r2SCAN+rVV10 run on HgZn₂F₆ in P3̄1m (remark: or more) finished: electrons' distance to the next band at their edge = 5.00 eV, electrons' least distance to the next band, among the states near their edge = 5.00 eV
r2SCAN+rVV10 run on ordered In₀.₅Al₀.₅F₃ in R3̄ (remark: or more) finished: electrons' distance to the next band at their edge = 5.00 eV, electrons' least distance to the next band, among the states near their edge = 5.00 eV